rhombohedral C3Si5 (R3m), (11-20) surface plane, 6.4 Å thick film / WC (remark: doubtful: it includes the strain energy of another functional's geometry) / specific surface energy: 1.8 J/m²
monoclinic CoFeNi (C2/m), (100) surface plane, 5.9 Å thick film / MEAM (force field) / specific surface energy: 1.8 J/m²
In2GaSb3 (P3m1), (11-20) surface, 9.0 Å film / PBE (remark: doubtful: it includes the strain energy of another functional's geometry) / specific surface energy: 0.4 J/m²
trigonal O2Ti (P3221), (10-11) surface plane, 7.8 Å thick film / PBEsol / specific surface energy: 0.3 J/m²; vs measured: O2Ti (rutile, P42/mnm): mean surface energy = 2.2 J/m² (surface enthalpy)
orthorhombic ordered WGe0.5Si1.5 (Amm2), (010) surface plane, 4.6 Å thick film / PBEsol / specific surface energy: 2.3 J/m²
orthorhombic ordered Ge0.5Si0.5O2 (Cmmm), (100) surface plane, 12.1 Å thick film / PBE (remark: doubtful: it includes the strain energy of another functional's geometry) / specific surface energy: 1.0 J/m²
trigonal AsAuTe2 (P3m1), (11-20) surface plane, 7.0 Å thick film / PET-OMAD-S (machine-learned potential) (remark: doubtful) / specific surface energy: 0.1 J/m²
tetragonal ordered Sn0.5Ge0.5O2 (I41md), (110) surface plane, 9.4 Å thick film / PBE+D3 (remark: doubtful: it includes the strain energy of another functional's geometry) / specific surface energy: 1.1 J/m²
η-AuSn4 (Ccce), (001) surface plane, 13.0 Å thick film / PET-OMat-S (machine-learned potential) / specific surface energy: 0.4 J/m²
Te (P3121), (0001) surface, 6.0 Å film / r2SCAN / specific surface energy: 0.3 J/m²
tetragonal GaLiO2 (I41/amd), (001) surface plane, 8.5 Å thick film / SevenNet-l3i5 (machine-learned potential) / specific surface energy: 1.0 J/m²
orthorhombic CFe2SiTh (Cmcm), (100) surface plane, 7.7 Å thick film / MACE-MPA-0 (machine-learned potential) / specific surface energy: 1.8 J/m²
rhombohedral ordered Sc0.5Al0.5N (R3m), (11-20) surface plane, 11.5 Å thick film / PET-OMAD-S (machine-learned potential) / specific surface energy: 1.4 J/m²
orthorhombic Nb3Zr (Cmmm), (010) surface plane, 4.8 Å thick film / PBEsol / specific surface energy: 2.0 J/m²
tetragonal LuOs2Si2 (I4/mmm), (100) surface plane, 6.2 Å thick film / PBE (remark: doubtful: it includes the strain energy of another functional's geometry) / specific surface energy: 2.5 J/m²
wurtzite InSb, (10-10) surface plane, 15.9 Å thick film / PBE (remark: doubtful: it includes the strain energy of another functional's geometry) / specific surface energy: 0.3 J/m²
orthorhombic AlB2P3 (Cmc21), (110) surface plane, 10.3 Å thick film / LDA (remark: doubtful: it includes the strain energy of another functional's geometry) / specific surface energy: 1.4 J/m²
β-MoSi2 (P6222), (11-20) surface plane, 8.4 Å thick film / PBEsol / specific surface energy: 2.4 J/m²
trigonal AsGaInSb (P3m1), (11-20) surface plane, 8.7 Å thick film / SCAN (remark: doubtful: it includes the strain energy of another functional's geometry) / specific surface energy: 0.5 J/m²
hexagonal close-packed Al, (0001) surface plane, 11.7 Å thick film / EAM (force field) / specific surface energy: 0.8 J/m²; vs measured: Al (fcc, Fm-3m): mean surface energy = 1.1 J/m²
trigonal AlGaPSb (P3m1), (11-20) surface plane, 6.1 Å thick film / LDA (remark: doubtful: it includes the strain energy of another functional's geometry) / specific surface energy: 0.7 J/m²
FeSi-type OsSi (P213), (001) surface, 4.8 Å film / PW91 (remark: doubtful: it includes the strain energy of another functional's geometry) / specific surface energy: 2.4 J/m²
zinc-blende AlP, (110) surface plane, 13.5 Å thick film / PET-OMat-S (machine-learned potential) / specific surface energy: 0.9 J/m²
cubic FeMnPdSi (F-43m), (110) surface plane, 8.2 Å thick film / RPBE (remark: doubtful: it includes the strain energy of another functional's geometry) / specific surface energy: 1.5 J/m²
orthorhombic NiSi2Ti (Pmn21), (100) surface plane, 5.7 Å thick film / r2SCAN (remark: doubtful: it includes the strain energy of another functional's geometry) / specific surface energy: 1.5 J/m²
trigonal Al2CaPbSi (P3m1), (11-20) surface plane, 6.5 Å thick film / PET-OMat-S (machine-learned potential) / specific surface energy: 0.5 J/m²
L12 AuCu3 (Pm-3m), (111) surface, 6.4 Å film / PBEsol / specific surface energy: 1.5 J/m²
rhombohedral AlInPSb (R3m), (11-20) surface plane, 10.7 Å thick film / PBEsol+D3(BJ) (remark: doubtful: it includes the strain energy of another functional's geometry) / specific surface energy: 0.9 J/m²
fluorite-type PtSn2, (111) surface plane, 7.4 Å thick film / PBE (remark: doubtful: it includes the strain energy of another functional's geometry) / specific surface energy: 0.4 J/m²
InN, (10-10) surface plane, 9.2 Å thick film / PBE+D3 / specific surface energy: 1.4 J/m²
AlSb (I-4m2), (100) surface, 13.7 Å film / PW91 (remark: doubtful: it includes the strain energy of another functional's geometry) / specific surface energy: 0.4 J/m²
rhombohedral P3Sn4 (R-3m), (10-11) surface plane, 3.5 Å thick film / PET-OMat-S (machine-learned potential) / specific surface energy: 0.4 J/m²